First-principles data

When intermetallic LaPtNi [Imma] is calculated with GGA-PBEsol, the aggregate compressional wave velocity V_P is 4.136 km s⁻¹, the aggregate shear-wave velocity V_S is 2.056 km s⁻¹ and the Debye temperature Θ_D from the average sound velocity is 263.6 K.
When the cadmium tin selenide CdSnSe2 [P4/mmm] is calculated with GGA-PBEsol, the aggregate compressional wave velocity V_P is 3.881 km s⁻¹, the aggregate shear-wave velocity V_S is 2.053 km s⁻¹ and the Debye temperature Θ_D from the average sound velocity is 236.1 K.
When Al1 As1 Ga4 P4 [Imm2] is calculated with GGA-PBEsol, the aggregate compressional wave velocity V_P is 6.040 km s⁻¹, the aggregate shear-wave velocity V_S is 3.489 km s⁻¹ and the Debye temperature Θ_D from the average sound velocity is 420.2 K.
When intermetallic Nb2TaMo3 [Cmm2] is calculated with GGA-PBEsol, the aggregate compressional wave velocity V_P is 5.505 km s⁻¹, the aggregate shear-wave velocity V_S is 2.672 km s⁻¹ and the Debye temperature Θ_D from the average sound velocity is 352.2 K.